Simulation summary

r2SCAN predicts that the LiBC(11-20) surface (space group P63/mmc) (5.5 Å film) has an ionization energy of 4.29 eV.
PET-OMAD-S (machine-learned potential) predicts that the Ag2Sc(100) surface (space group I4/mmm) (7.1 Å film) has a surface formation energy of 1.61 J m⁻².
r2SCAN gives alpha-GeSe a computed band gap of 0.83 eV. When GeSe (Pnma) is measured, the band gap is 1.16 eV (orthorhombic).
r2SCAN gives the NiCu3(111) surface (space group Pm-3m) (4.1 Å film) a work function φ of 4.93 eV.
r2SCAN gives the TiSiO4(010) surface (space group Cmmm) (9.4 Å film) a computed direct gap E_g,dir of 0.973 eV.
PBEsol predicts that AlMnSc2C (space group P4/mmm) has a near-Fermi-level density of states (DOS, window half-width ≈ 0.4 eV) of 0.435 states/eV per atom.
HSE06@PBE gives a (0001)-oriented film of SiO2 (about 7 Å thick, with S for the outermost O) an ionization energy of 7.98 eV.
PBEsol gives the ordered PtCd0.5Zn0.5(110) surface (space group P4/mmm) (4.1 Å film) a computed band gap of 0.00 eV.
PET-OMat-S+D3(BJ) (machine-learned potential) gives a two-dimensional crystal of Sn2GeSe6 (space group C2/m) (1 layer) a ΔH_f of -0.20 eV/atom.
PBE+D3(BJ) gives a neutral Se vacancy (site 1 of 2) in ordered In0.25Ga0.75Se0.5S0.5 (space group P3m1) (32-atom cell) an average outward displacement of the defect's nearest neighbors of -0.205 angstrom and a maximum change in position of a host atom of 0.211 angstrom.
PBE predicts that ScCu (space group R-3m) has a near-Fermi-level density of states (DOS, window half-width ≈ 0.4 eV) of 0.835 states/eV per atom, an intraband plasma frequency ω_p (isotropic average) of 5.096 eV, an intraband plasma frequency ω_p (E ∥ ab) of 5.086 eV, a c-axis unscreened plasma energy of 5.115 eV, a bulk resistivity × MFP, directional mean of 9.771 10⁻¹⁶ Ω m² and a basal-plane ρλ of 9.813 10⁻¹⁶ Ω m².
PBE+D3 predicts that ordered Al2.5Ga0.5N2As (space group P31m) has a volume per atom of 14.2 A^3/atom.